| formula | system | functional | remark | result |
|---|---|---|---|---|
| amorphous InGaZnO4 of low density (5.53 g/cm³) | O atom (of a hydroxyl; neighbours Ga at 1.95 Å (which has 4 O), Ga at 2.17 Å (5 O), Zn at 2.20 Å (5 O); H at 0.976 Å; 0.98 Å from the defect) at interstitial H (charge +1; as a hydroxyl; nearest metals Ga at 2.4 Å, Ga at 2.6 Å, Zn at 2.6 Å, Zn at 2.9 Å and Ga at 3.0 Å), 1 eV broadening, energy scale calibrated to ZnO's measured peak | LAK with a full core hole on r2SCAN geometries | such values missed their lab check; a learned potential made the glass | photon energy at which the O K-edge absorption cross section first reaches 0.25 Mb 533.96 eV; O K-edge absorption centroid position in the 528–548 eV window 539.22 eV; O K-edge XAS peak position (1st of 2 peaks) 536.1 eV; O K-edge NEXAFS peak energy (2nd peak out of 2) 539.9 eV |
| dried amorphous SiO2 with 1.4 × 10¹⁴ free OH/cm² and strained, exposed surface Si | reaction Hf(NMe2)4 → HfC4H12N2* + C2H6N* + C2H6N* (Hf(NMe2)4 = tetrakis(dimethylamido)hafnium) at a full inhibitor layer of butanethiol (bound by BuSH → C4H9S* + H*; 0.7 per nm²), 1.45 nm² periodic slab, gas held at 10 Pa | transition-state theory on HSE06-D3(BJ)//r2SCAN+rVV10 | not checked against measurements; an unconfirmed saddle; one patch of a glass that a learned potential made; the slab has a lower form; with estimated vibrations | log10(k/s⁻¹) from the adsorbed state at 250 °C 2.6 |
| hcp Ru(0001) roughened by a compact island of about half a monolayer of its own atoms | 101 Å² surface cell | DFT-r2SCAN | not checked against measurements | k∥-conserving fraction of electron reflection 0.31; electron band-switching probability on reflection 0.53 |
| t-HfO2 (100) slab in vacuum (P42/nmc, 8 cation layers) | indices for (a, b, c) = (3.6, 3.6, 5.2) Å, 1 H2O(ads) per 37 Å² on each side | one-shot HSE06 on r2SCAN+rVV10 orbitals and geometries | not checked against measurements; it may have no barrier to the lower form; sensitive to the arrangement of H; only metastable; the k-mesh can miss a band edge | χ (from bulk CBM, face with higher E_vac) 2.25 eV; bulk-referenced electron affinity (lower-vacuum-level side) 1.14 eV |